Calculated properties

## TiVO₄(100) surface in Cmmm, 9.8 Å thick film
PET-OMat-S (machine-learned potential) results
specific surface energy: 0.7 J m⁻²

## Ru₂Pt(110) surface in C2/m, 10.4 Å thick film
r2SCAN meta-GGA results
remark: doubtful: it includes the strain energy of another functional's geometry
specific surface energy: 2.9 J m⁻²

## InAlN2 in I-42d, (110) surface, 6.7 Å film
SevenNet-0+D3(BJ) (machine-learned potential) results
specific surface energy: 2.0 J m⁻²

## ordered In₀.₈Al₀.₂P₀.₆Sb₀.₄(010) surface in R3m, 4.3 Å thick film
GGA-PBEsol results
specific surface energy: 0.5 J m⁻²

## ordered TaW₀.₅Mo₁.₅(010) surface in Amm2, 9.2 Å thick film
EAM (force field) results
specific surface energy: 2.2 J m⁻²

## In₂Te₅(100) surface in I4/m, 12.0 Å thick film
PET-OMat-S (machine-learned potential) results
specific surface energy: 0.1 J m⁻²

## tetragonal WSi₂(001) surface, 15.6 Å thick film
MACE-MPA-0 (machine-learned potential) results
specific surface energy: 2.2 J m⁻²

## 3R-AgGaO₂(112̄0) surface, 6.0 Å thick film
PET-MAD-S 1.6 (machine-learned potential) results
specific surface energy: 1.0 J m⁻²

## La₂YScO₆(010) surface in Cm, 7.5 Å thick film
optB88-vdW results
remark: doubtful: it includes the strain energy of another functional's geometry
specific surface energy: 1.1 J m⁻²

## CoPt(001) surface in C2/m, 13.3 Å thick film
GGA-PBEsol results
specific surface energy: 2.4 J m⁻²

## BeZnO₂(110) surface in I4̄2d, 4.5 Å thick film
PET-MAD-S 1.6 (machine-learned potential) results
specific surface energy: 1.3 J m⁻²

## thortveitite-type Y₂Si₂O₇(110) surface, 16.1 Å thick film
GGA-PBEsol results
specific surface energy: 1.0 J m⁻²

## CdCl₂(001) surface in Pnnm, 5.8 Å thick film
GGA-PBEsol results
specific surface energy: 0.4 J m⁻²

## CsRbFCl(110) surface in P4mm, 6.3 Å thick film
r2SCAN meta-GGA results
remark: doubtful: it includes the strain energy of another functional's geometry
specific surface energy: 0.1 J m⁻²

## ordered Zr₀.₅Ti₀.₅O₂(100) surface in C2/m, 5.1 Å thick film
rigid-ion Morse (force field) results
specific surface energy: 1.6 J m⁻²

## TiNbN₂(001) surface in I4₁/amd, 8.6 Å thick film
GGA-PBEsol results
specific surface energy: 1.5 J m⁻²

## YAlO₃(112̄0) surface in R3̄c, 7.9 Å thick film
GGA-PBE results
remark: doubtful: it includes the strain energy of another functional's geometry
specific surface energy: 1.3 J m⁻²

## Cr₃TaCN₃(112̄0) surface in P3m1, 6.9 Å thick film
GGA-PBEsol results
remark: doubtful
specific surface energy: 2.6 J m⁻²

## ScCoSi(010) surface in Pnma, 5.9 Å thick film
GGA-PBEsol results
remark: doubtful: it includes the strain energy of another functional's geometry
specific surface energy: 2.3 J m⁻²

## ordered W₀.₅Mo₀.₅(100) surface in Cmmm, 4.7 Å thick film
PET-OMat-S (machine-learned potential) results
specific surface energy: 3.5 J m⁻²

## BaLiTeF in P4/nmm, (100) surface, 4.5 Å film
rSCAN results
remark: doubtful: it includes the strain energy of another functional's geometry
specific surface energy: 0.5 J m⁻²

## CoNiAl2 in P4/mmm, (110) surface, 8.0 Å film
WC results
remark: doubtful: it includes the strain energy of another functional's geometry
specific surface energy: 2.0 J m⁻²

## BeHg2Zn in P21, (001) surface, 18.8 Å film
PW91 results
remark: doubtful: it includes the strain energy of another functional's geometry
specific surface energy: -0.2 J m⁻²

## PdCo₂Si₆(101̄0) surface in P3̄m1, 9.8 Å thick film
r2SCAN meta-GGA results
specific surface energy: 1.8 J m⁻²

## Li2HfO3 in C2/c, (010) surface, 13.4 Å film
GGA-PBEsol results
specific surface energy: 2.6 J m⁻²

## TiO2 in Pnma, (001) surface, 13.5 Å film
PBEsol+U results
remark: doubtful: it includes the strain energy of another functional's geometry
specific surface energy: 0.8 J m⁻²
experiment: TiO2 (rutile, P42/mnm): mean surface energy 2.2 J/m² (surface enthalpy)

## zinc-blende AlSb(110) surface, 11.0 Å thick film
PET-OMAD-S (machine-learned potential) results
specific surface energy: 0.6 J m⁻²

## Y₅Ru₂(001) surface in C2/c, 7.1 Å thick film
GGA-PBEsol results
specific surface energy: 1.4 J m⁻²

## ordered Cd₀.₅Zn₀.₅(112̄0) surface in P6̄m2, 8.7 Å thick film
GGA-PBE results
specific surface energy: 0.4 J m⁻²

## LiNbO3-type LiTaO₃(112̄0) surface, 10.4 Å thick film
SevenNet-l3i5 (machine-learned potential) results
specific surface energy: 1.1 J m⁻²

## Ga4AlPAs4 in I-4m2, (100) surface, 4.0 Å film
MACE-MPA-0 (machine-learned potential) results
specific surface energy: 0.6 J m⁻²

## NiMoP₂(112̄0) surface in P6₃/mmc, 6.6 Å thick film
MACE-MPA-0 (machine-learned potential) results
specific surface energy: 1.7 J m⁻²